Computed values

* RbCs3Te2 in P-4m2, neutral V(Cs) center (site 1 of 3), vs. pure elements, 24 atoms/cell: HSE06 (remark: doubtful: it includes the strain energy of another functional's geometry) formation energy E_f 2.86 eV
* B-V2O5 in C2/c: PBEsol+DMFT maximum long-time d-shell magnetic moment in the paramagnetic phase 0.037 Bohr magnetons, max. instantaneous d moment 1.461 Bohr magnetons
* PtSn2NbTe7Se in Pm: SCAN+rVV10 (remark: doubtful: the cell and its end members may not have kept one structure) mixing energy relative to NbSn2PtTe8 and NbSn2PtSe8 in the P2/m structure 8.684 meV/atom
* SnMg2SiAs4 in I-4, (100) surface, d_slab = 12.0 Å: MACE-MPA-0 (machine-learned potential) surface energy per unit area 0.72 J/m2
* Nb2CN in P3m1, (11-20) surface, 4.6 Å film: r2SCAN mean nearest-neighbour (NN) spacing 2.095 Å, z_max − z_min of the slab's atomic positions 3.177 Å, min. internuclear distance 1.998 Å
* PdNiIn2Bi in P3m1, (11-20) surface, 4.5 Å film: r2SCAN DOS near EF (about ±0.2 eV) 0.669 states/eV per atom
* HgCuAgSiS4 in I-4, Sb(S) center, on 1 of 16 sublattice sites: r2SCAN+D3(BJ) (remark: doubtful) net spin magnetisation per cell 0.333 Bohr magnetons, max. atomic spin moment ms 0.066 Bohr magnetons
* Pt2PdZn4 in I4/mmm, neutral Pd vacancy, 28-atom cell, from the pure elements: HSE06 (remark: doubtful: it includes the strain energy of another functional's geometry) formation energy E_f 1.00 eV